DFT results

[DFT-HSE06] triclinic CsH5P2O8 (P-1), neutral O vacancy defect (site 7 of 8), 32-atom cell, μ_i = μ_i(pure element): defect formation enthalpy ΔH_f = 3.60 eV
[DFT-PBEsol] Mg6MnGa2 (P-62m), (10-10) surface, 13.9 Å film (remark: not the ground state): magnetic moment = 0.36 μ_B/atom